According to rev-vdW-DF2//r²SCAN+rVV10, the reaction Ga* + F* + Sn(acac)2(g) → Ga(acac)* + SnF(acac)(g) at a top Ga atom (originally bonded to 3 N and 3 F) on GaN(0001), with three F for every four top Ga atoms (1.40 nm² surface cell) (remark: not checked against measurements; the polar slab has an unscreened field) has a ΔE_rxn for the ligand-uptake step of -1.66 eV.

At the rev-vdW-DF2//r²SCAN+rVV10 level, the reaction Al(OCH3)* + CH3OH(g) → Al(OCH3)2* + H* (on O) at a top Al atom (originally bonded to 3 O) on clean surface of amorphous Al₂O₃ (1.11 nm² surface cell) (remark: not checked against measurements; one patch of a glass that a learned potential made) shows a ΔE_rxn for the ligand-uptake step of -2.36 eV.

At the rev-vdW-DF2//r²SCAN+rVV10 level, the reaction ZrI2* + F* + HI(g) → ZrI3* + HF(g) at a top Zr atom (originally bonded to already come out onto the surface, 6.4 Å from its site, and has 6 F) on fluorinated monoclinic ZrO2(-111), with 18.0 F per nm² (in a rebuilt form of the surface, 1.33 nm² cell) (remark: not checked against measurements; a state may be metastable; the surface has many rebuilt forms, and lower ones may exist; the surface is metastable, as it has a lower form) shows a ΔE_rxn for the ligand-uptake step of 0.37 eV.

According to rev-vdW-DF2//r²SCAN+rVV10, the reaction In* + CH3COOH(g) → In(CH3COO)* + H* (on O) at a top In atom (originally bonded to 5 O) on pristine bixbyite In₂O₃(111) surface (1.78 nm² surface cell) (remark: not checked against measurements; a state may be metastable) has a ΔE_rxn for the ligand-uptake step of -1.79 eV.

At the rev-vdW-DF2//r²SCAN+rVV10 level, the reaction Al* + F* + H2(g) → AlH* + HF(g) at a top Al atom (originally bonded to 5 F) on α-AlF₃(112̄0) slab (1.39 nm² surface cell) (remark: not checked against measurements) shows a ΔE_rxn for the ligand-uptake step of 1.63 eV.

According to RPBE//r²SCAN+rVV10, the reaction ZrBr* + F* + SiBr4(g) → ZrBr2* + SiFBr3(g) at a top Zr atom (originally bonded to 6 F) on β-ZrF4(100) (1.54 nm² cell) (remark: not checked against measurements; a state may be metastable) has a ΔE_rxn for the ligand-uptake step of 0.26 eV.

According to ωB97M-V//r²SCAN+rVV10, the reaction Al* + F* + HBr(g) → AlBr* + HF(g) at a top Al atom (originally bonded to 4 F and 2 O) on non-crystalline AlOF (1.39 nm² supercell with the surface rebuilt) (remark: not checked against measurements; one site of one small amorphous model) has a ΔE_rxn for the ligand-uptake step of 0.16 eV.

At the rev-vdW-DF2//r²SCAN+rVV10 level, the reaction Ti(OCH3)2* + CH3OH(g) → Ti(OCH3)3* + H* (on O) at a top Ti atom (originally bonded to 5 O) on pristine anatase TiO₂(101) (1.55 nm² surface cell) (remark: not checked against measurements; a state may be metastable; the last uptake includes an O atom's return to its site) shows a ΔE_rxn for the ligand-uptake step of -0.42 eV.